Calculated properties

Calculations on a (100)-oriented surface of RuO2 (ruthenium oxide) [P4_2/mnm, no. 136] (8.9 Å film) with SevenNet-l3i5 (machine-learned potential) yield a specific surface energy of 1.4 J m-2.

Calculations on the (0001) ilmenite MgSnO3 surface (19.0 Å film) with MACE-MPA-0 (machine-learned potential) yield a specific surface energy of 1.0 J m-2.

Calculations on the (001) surface of B11 ZrAg [P4/nmm] (6.5 Å film) with LDA (remark: doubtful: it includes the strain energy of another functional's geometry) yield a specific surface energy of 2.7 J m-2.

Calculations on the (110) SiO2 surface [I-4, no. 82] (18.8 Å film) with PBE yield a specific surface energy of 1.6 J m-2. Measurements on SiO2 (amorphous) find a mean surface energy of 0.259 J/m² (296 K, surface enthalpy, dried precipitated silica gel, heat of solution calorimetry).

Calculations on a (100)-oriented surface of Mn2Sb (manganese antimonide) [P4/nmm, no. 129] (3.9 Å film) with PET-OMat-S (machine-learned potential) (remark: not the ground state) yield a specific surface energy of 1.0 J m-2.

With PBEsol, we obtain for the (001) surface of Hf3C2N [I4/mmm] (6.9 Å film) a specific surface energy of 2.1 J m-2.

Calculations on the (100) surface of HfThSi2O8 [I-4m2] (6.9 Å film) with MACE-MPA-0 (machine-learned potential) yield a specific surface energy of 0.7 J m-2.

With PBE, we obtain for a (11-20)-oriented surface of SnPbSi6 (tin lead silicide) [R3m, no. 160] (12.3 Å film) a specific surface energy of 0.8 J m-2.

With RPBE, we obtain for the (11-20) TaNbCN surface [R3m, no. 160] (9.4 Å film) (remark: doubtful: it includes the strain energy of another functional's geometry) a specific surface energy of 2.4 J m-2.

With WC, we obtain for the (111) surface of TaAg3 [Pm-3m] (4.8 Å film) (remark: doubtful: it includes the strain energy of another functional's geometry) a specific surface energy of 1.1 J m-2.

With PET-OMAD-S (machine-learned potential), we obtain for a (001)-oriented surface of Mo2C (molybdenum carbide) [Pbcn, no. 60] (7.8 Å film) a specific surface energy of 3.4 J m-2.

Calculations on a (010)-oriented surface of Ta2NbN3 (tantalum niobium nitride) [Imm2, no. 44] (9.0 Å film) with PW91 (remark: doubtful: it includes the strain energy of another functional's geometry) yield a specific surface energy of 3.2 J m-2.

Calculations on the (11-20) ZnSnAsSb surface [R3m, no. 160] (8.5 Å film) with PET-OMat-S (machine-learned potential) yield a specific surface energy of 0.4 J m-2.

With RPBE, we obtain for the (11-20) surface of A-type Y2O3 [P-3m1] (7.3 Å film) a specific surface energy of 1.2 J m-2. Experimentally, Y2O3 (cubic, Ia-3) has a mean surface energy of 1.66 J/m² (surface enthalpy).

Calculations on the (11-20) surface of Ga5PAs4 [R3m] (7.9 Å film) with PET-MAD-S 1.6 (machine-learned potential) yield a specific surface energy of 0.7 J m-2.

Calculations on the (11-20) Ga3P2As surface [P3m1, no. 156] (5.9 Å film) with MACE-MPA-0 (machine-learned potential) yield a specific surface energy of 0.7 J m-2.